Calculated properties

monolayer PdSe2 on Rh(100) / r2SCAN+rVV10 with HSE06 band edges (remark: the sheet didn't stay whole; this method failed a lab check: a barrier's change between two contacts, against spectra) / electron injection barrier: 0.937 eV / hole injection barrier: 1.308 eV
Hf2Cu/diamond (001) stack / r2SCAN with HSE06 band edges (remark: this method failed its lab check) / electron injection barrier: 3.99 eV / hole injection barrier: 1.31 eV
Cr(110) on B2O3(01−11) (trigonal boria structure) / r2SCAN+rVV10 with HSE06 band edges / electron injection barrier: 3.28 eV
C49-TiSi2 on H-terminated diamond(001) / r2SCAN with HSE06 band edges (remark: this method failed its lab check) / electron injection barrier: 4.38 eV / hole injection barrier: 0.91 eV
V (110) deposited on YF3 (001) / r2SCAN+rVV10 with HSE06 band edges / electron injection barrier: 3.53 eV
I41md TaP(103) on P21/c La2SiO5(10-1) / r2SCAN+rVV10 with HSE06 band edges (remark: this method failed a lab check: a barrier's change between two metals on one substrate) / electron injection barrier: 2.46 eV / hole injection barrier: 3.78 eV
4H-SiC covered by amorphous Y0.7Sr0.3O1.35 / r2SCAN with hybrid band edges (remark: a learned potential made the glass; this method failed a lab check: barrier for electrons) / conduction band offset (barrier for electrons): -0.023 eV
Ni3Sb/ZnO (0001) stack / r2SCAN with HSE06 band edges (remark: this method failed its lab check) / electron injection barrier: -0.33 eV / hole injection barrier: 2.83 eV
HfSi2/AlGaSb2 (110) stack / r2SCAN with HSE06 band edges (remark: this method failed a lab check: a barrier's change between two contacts on one III–V crystal; this method failed a lab check: a barrier's change between two nitrides or other such compounds on Si or Ge) / electron injection barrier: 0.39 eV / hole injection barrier: 0.45 eV
CaF2 (111) contacted by PtSn (10-10) / r2SCAN+rVV10 with HSE06 band edges (remark: this method failed a lab check: a barrier's change between two metals on one substrate) / electron injection barrier: 3.58 eV / hole injection barrier: 5.92 eV
single-layer α-In2Se3 (octahedral In down) on a Pd (100) electrode / r2SCAN+rVV10 with HSE06 band edges (remark: the sheet didn't stay whole; this method failed a lab check: a barrier's change between two contacts, against spectra) / electron injection barrier: -0.123 eV / hole injection barrier: 1.661 eV
Hf5Si3 on c-BN(001) / r2SCAN with HSE06 band edges (remark: this method failed its lab check) / electron injection barrier: 3.62 eV / hole injection barrier: 2.16 eV
VNi2/Si (001) stack / r2SCAN with HSE06 band edges (remark: this method failed its lab check) / electron injection barrier: 0.53 eV / hole injection barrier: 0.59 eV
PdGa/Si (110) stack / r2SCAN with HSE06 band edges (remark: this method failed its lab check) / electron injection barrier: 0.62 eV / hole injection barrier: 0.50 eV
MnSi/Si (111) stack, with interfacial Mg / r2SCAN with HSE06 band edges (remark: this method failed its lab check) / electron injection barrier: 0.32 eV / hole injection barrier: 0.80 eV
LaLuO3 (100) contacted by NiAl (110) / r2SCAN+rVV10 with HSE06 band edges (remark: this method failed a lab check: a barrier's change between two metals on one substrate) / electron injection barrier: 3.28 eV / hole injection barrier: 3.28 eV
Pbcn V2C(010) on R-3m SrCN2(11-20) / r2SCAN+rVV10 with HSE06 band edges (remark: this method failed a lab check: a barrier's change between two metals on one substrate) / electron injection barrier: 1.71 eV / hole injection barrier: 2.70 eV
Li (110) deposited on PbO (001) / r2SCAN+rVV10 with HSE06 band edges / electron injection barrier: 0.16 eV
Al in place of Si at the interface of Ti3SiC2(0001) on 4H-SiC(0001), 3.05×10¹⁴ per cm² / DFT-r2SCAN (remark: the cell has a built-in field; a lone dopant may differ; an idealized interface; this method failed its lab check on Si and Ge) / electron barrier height: 2.09 eV / barrier height for hole injection from the contact: 0.51 eV
HfSi on β-Ga2O3(001) / r2SCAN with HSE06 band edges (remark: this method failed its lab check) / electron injection barrier: 0.00 eV / hole injection barrier: 4.19 eV
Y3Si5 on SiGe(110) / r2SCAN with HSE06 band edges / electron injection barrier: 0.85 eV / hole injection barrier: 0.18 eV
WB2/AlN (000-1) stack / r2SCAN with HSE06 band edges (remark: this method failed its lab check) / electron injection barrier: 1.76 eV / hole injection barrier: 3.84 eV
Nd2O3 (0001) contacted by Nb2Se (100) / r2SCAN+rVV10 with HSE06 band edges (remark: this method failed a lab check: a barrier's change between two metals on one substrate; 4f levels left out) / electron injection barrier: 1.37 eV / hole injection barrier: 3.91 eV
ZrZn/c-BN (001) stack / r2SCAN with HSE06 band edges (remark: this method failed its lab check) / electron injection barrier: 2.98 eV / hole injection barrier: 2.80 eV
YPd3/InGaAs2 (001) stack / r2SCAN with HSE06 band edges (remark: this method failed its lab check) / electron injection barrier: -0.14 eV / hole injection barrier: 0.66 eV
single-layer WSe2 covered by amorphous Zr0.6Pr0.4O1.8 / r2SCAN with hybrid band edges (remark: a learned potential made the glass; this method failed its lab check; 4f levels left out) / conduction band offset (barrier for electrons): 2.228 eV / valence band offset (barrier for holes): 1.626 eV
TiGe2/AlGaN2 (10-10) stack / r2SCAN with HSE06 band edges (remark: this method failed its lab check) / electron injection barrier: 1.15 eV / hole injection barrier: 3.03 eV
Ni2Ge/diamond (001) stack / r2SCAN with HSE06 band edges (remark: this method failed its lab check) / electron injection barrier: 4.67 eV / hole injection barrier: 0.62 eV
Cr/GaAs (001) stack / r2SCAN with HSE06 band edges (remark: this method failed a lab check: a barrier's change between two contacts on one III–V crystal; this method failed a lab check: a barrier's change between two nitrides or other such compounds on Si or Ge) / electron injection barrier: 0.64 eV / hole injection barrier: 0.58 eV [experiment: Cr on GaAs: Schottky barrier for electrons 0.81 eV (n-type, C-V), Schottky barrier for holes 0.56 eV (single crystal, (100) face, p-type, I-V)]
Si3Ge (110) [diamond structure (100)] contacted by Ni3S2 (10-11) / r2SCAN+rVV10 with HSE06 band edges (remark: this method failed a lab check: a barrier's change between two metals on one substrate) / electron injection barrier: 0.71 eV / hole injection barrier: 0.12 eV
SrS2 (001) contacted by CoGe (001) / r2SCAN+rVV10 with HSE06 band edges (remark: this method failed a lab check: a barrier's change between two metals on one substrate) / electron injection barrier: 1.79 eV / hole injection barrier: 0.59 eV
I4/mmm Pt2Si(101) on P-3m1 HfS2(0001) / r2SCAN+rVV10 with HSE06 band edges (remark: this method failed a lab check: a barrier's change between two metals on one substrate) / electron injection barrier: 0.30 eV / hole injection barrier: 1.54 eV